- near-interface Ga dangling bond with three N back-bonds at SiO2/GaN(1-100), 0.7 Å into the GaN from interface 1, total charge 0, reaction: Ga• + H2 → Ga-H + H: DFT-HSE06 (remark: one path at one site in one model; a doubtful saddle; no saddle lies above both ends; not checked against measurements) apparent activation energy relative to the separated neutral dangling bond and gas-phase H2 1.43 eV